1. orthorhombic BiPd2Pt5 (No. 55): r2SCAN states at the Fermi level per eV per atom of its element (Pd 4d) 0.74, states at the Fermi level per eV per atom of its element (Pt 5d) 0.93, states at the Fermi level per eV per atom of its element (Bi 6s) 0.15, states at the Fermi level per eV per atom of its element (Bi 6p) 0.21
2. hexagonal AsHf2N (No. 194): r2SCAN states at the Fermi level per eV per atom of its element (Hf 5d) 0.24, states at the Fermi level per eV per atom of its element (As 4s) 0.004, states at the Fermi level per eV per atom of its element (As 4p) 0.037, states at the Fermi level per eV per atom of its element (N 2p) 0.029
3. tetragonal AgNi3Si4Y2 (No. 115): r2SCAN states at the Fermi level per eV per atom of its element (Y 4d) 0.49, states at the Fermi level per eV per atom of its element (Ni 3d) 0.39, states at the Fermi level per eV per atom of its element (Ag 4d) 0.093, states at the Fermi level per eV per atom of its element (Si 3p) 0.27
4. monoclinic Cu3MgZn9 (No. 12): r2SCAN states at the Fermi level per eV per atom of its element (Cu 3d) 0.068, states at the Fermi level per eV per atom of its element (Zn 3d) 0.006
5. SrLaGe4 (I-4m2): r2SCAN states at the Fermi level per eV per atom of its element (Sr 4d) 0.17, states at the Fermi level per eV per atom of its element (La 5d) 0.50, states at the Fermi level per eV per atom of its element (La 4f) 0.13, states at the Fermi level per eV per atom of its element (Ge 4s) 0.069, states at the Fermi level per eV per atom of its element (Ge 4p) 0.21
6. orthorhombic AlB2Y2 (No. 65): r2SCAN states at the Fermi level per eV per atom of its element (Y 4d) 0.51, states at the Fermi level per eV per atom of its element (Al 3p) 0.20, states at the Fermi level per eV per atom of its element (B 2p) 0.19
7. orthorhombic ordered Ba0.5Sr0.5Al (No. 38): r2SCAN states at the Fermi level per eV per atom of its element (Ba 5d) 0.87, states at the Fermi level per eV per atom of its element (Sr 4d) 0.64, states at the Fermi level per eV per atom of its element (Al 3p) 0.98
8. Ba5Pd2Ag (I4/mcm): r2SCAN states at the Fermi level per eV per atom of its element (Ba 5d) 0.76, states at the Fermi level per eV per atom of its element (Pd 4d) 0.093, states at the Fermi level per eV per atom of its element (Ag 4d) 0.029
9. HfTaMnRu (P4mm): r2SCAN states at the Fermi level per eV per atom of its element (Hf 5d) 0.14, states at the Fermi level per eV per atom of its element (Ta 5d) 0.15, states at the Fermi level per eV per atom of its element (Mn 3d) 0.17, states at the Fermi level per eV per atom of its element (Ru 4d) 0.13
10. tetragonal AlSe2Sn (No. 140): r2SCAN+rVV10 states at the Fermi level per eV per atom of its element (Al 3p) 0.079, states at the Fermi level per eV per atom of its element (Sn 5s) 0.053, states at the Fermi level per eV per atom of its element (Sn 5p) 0.77, states at the Fermi level per eV per atom of its element (Se 4p) 0.040
11. orthorhombic LaMg6Zn6 (No. 71): r2SCAN states at the Fermi level per eV per atom of its element (La 5d) 0.76, states at the Fermi level per eV per atom of its element (La 4f) 0.090, states at the Fermi level per eV per atom of its element (Zn 3d) 0.005
12. monoclinic Pd2Rh2Ti3 (No. 12): r2SCAN states at the Fermi level per eV per atom of its element (Ti 3d) 1.17, states at the Fermi level per eV per atom of its element (Rh 4d) 0.39, states at the Fermi level per eV per atom of its element (Pd 4d) 0.20
13. TaW3 (Cmcm): r2SCAN states at the Fermi level per eV per atom of its element (Ta 5d) 0.22, states at the Fermi level per eV per atom of its element (W 5d) 0.25
14. Hf2NbSi2 (P4/mbm): r2SCAN states at the Fermi level per eV per atom of its element (Hf 5d) 0.38, states at the Fermi level per eV per atom of its element (Nb 4d) 0.63, states at the Fermi level per eV per atom of its element (Si 3p) 0.064
15. hexagonal As2PdTi2 (No. 194): r2SCAN states at the Fermi level per eV per atom of its element (Ti 3d) 0.68, states at the Fermi level per eV per atom of its element (Pd 4d) 0.092, states at the Fermi level per eV per atom of its element (As 4s) 0.014, states at the Fermi level per eV per atom of its element (As 4p) 0.031
16. Y2NiIr3Ga4 (P-4m2): r2SCAN states at the Fermi level per eV per atom of its element (Y 4d) 0.51, states at the Fermi level per eV per atom of its element (Ni 3d) 0.29, states at the Fermi level per eV per atom of its element (Ir 5d) 0.42, states at the Fermi level per eV per atom of its element (Ga 4s) 0.055, states at the Fermi level per eV per atom of its element (Ga 4p) 0.31
17. SrCa4Au5 (P4/mmm): r2SCAN states at the Fermi level per eV per atom of its element (Sr 4d) 0.86, states at the Fermi level per eV per atom of its element (Ca 3d) 0.66, states at the Fermi level per eV per atom of its element (Au 5d) 0.049
18. orthorhombic Co6CrMn5 (No. 71): r2SCAN states at the Fermi level per eV per atom of its element (Cr 3d) 0.89, states at the Fermi level per eV per atom of its element (Mn 3d) 0.36, states at the Fermi level per eV per atom of its element (Co 3d) 0.33
19. monoclinic AuCuMg2Sb2 (No. 6): r2SCAN states at the Fermi level per eV per atom of its element (Cu 3d) 0.035, states at the Fermi level per eV per atom of its element (Au 5d) 0.030, states at the Fermi level per eV per atom of its element (Sb 5s) 0.016, states at the Fermi level per eV per atom of its element (Sb 5p) 0.084
20. hexagonal Hg2Nd (No. 191): r2SCAN states at the Fermi level per eV per atom of its element (Nd 5d) 1.34, states at the Fermi level per eV per atom of its element (Hg 5d) 0.026
21. BaMg4Ag4 (I4/m): r2SCAN states at the Fermi level per eV per atom of its element (Ba 5d) 0.84, states at the Fermi level per eV per atom of its element (Ag 4d) 0.026
22. HfMoP (P-62m): r2SCAN states at the Fermi level per eV per atom of its element (Hf 5d) 0.22, states at the Fermi level per eV per atom of its element (Mo 4d) 0.65, states at the Fermi level per eV per atom of its element (P 3p) 0.070
23. cubic Cs2F6KZn (No. 225): r2SCAN states at the Fermi level per eV per atom of its element (Zn 3d) 2.05, states at the Fermi level per eV per atom of its element (F 2p) 0.99
24. orthorhombic Hf3MgZn4 (No. 47): r2SCAN states at the Fermi level per eV per atom of its element (Hf 5d) 1.09, states at the Fermi level per eV per atom of its element (Zn 3d) 0.017
25. tetragonal Cu2GePdSe4 (No. 121): r2SCAN states at the Fermi level per eV per atom of its element (Cu 3d) 0.35, states at the Fermi level per eV per atom of its element (Pd 4d) 1.23, states at the Fermi level per eV per atom of its element (Ge 4s) 0.029, states at the Fermi level per eV per atom of its element (Ge 4p) 0.072, states at the Fermi level per eV per atom of its element (Se 4p) 0.60
26. Ti3GeC (Pnma): r2SCAN states at the Fermi level per eV per atom of its element (Ti 3d) 0.80, states at the Fermi level per eV per atom of its element (Ge 4s) 0.006, states at the Fermi level per eV per atom of its element (Ge 4p) 0.12, states at the Fermi level per eV per atom of its element (C 2p) 0.072
27. Cu2AuGe (Pnma): r2SCAN states at the Fermi level per eV per atom of its element (Cu 3d) 0.090, states at the Fermi level per eV per atom of its element (Au 5d) 0.089, states at the Fermi level per eV per atom of its element (Ge 4s) 0.077, states at the Fermi level per eV per atom of its element (Ge 4p) 0.38
28. rhombohedral NiPdSrZn (No. 160): r2SCAN states at the Fermi level per eV per atom of its element (Sr 4d) 0.31, states at the Fermi level per eV per atom of its element (Ni 3d) 0.48, states at the Fermi level per eV per atom of its element (Pd 4d) 0.15, states at the Fermi level per eV per atom of its element (Zn 3d) 0.011
29. cubic CdLa4Ru (No. 216): r2SCAN states at the Fermi level per eV per atom of its element (La 5d) 1.05, states at the Fermi level per eV per atom of its element (La 4f) 0.084, states at the Fermi level per eV per atom of its element (Ru 4d) 0.39, states at the Fermi level per eV per atom of its element (Cd 4d) 0.016
30. trigonal Hf3TaV8 (No. 156): r2SCAN states at the Fermi level per eV per atom of its element (Hf 5d) 1.09, states at the Fermi level per eV per atom of its element (Ta 5d) 0.73, states at the Fermi level per eV per atom of its element (V 3d) 1.10
31. orthorhombic Ni4SiSm (No. 65): r2SCAN states at the Fermi level per eV per atom of its element (Sm 5d) 0.50, states at the Fermi level per eV per atom of its element (Ni 3d) 0.56, states at the Fermi level per eV per atom of its element (Si 3p) 0.37
32. monoclinic Rh4Sr3Zn2 (No. 12): r2SCAN states at the Fermi level per eV per atom of its element (Sr 4d) 0.18, states at the Fermi level per eV per atom of its element (Rh 4d) 1.02, states at the Fermi level per eV per atom of its element (Zn 3d) 0.017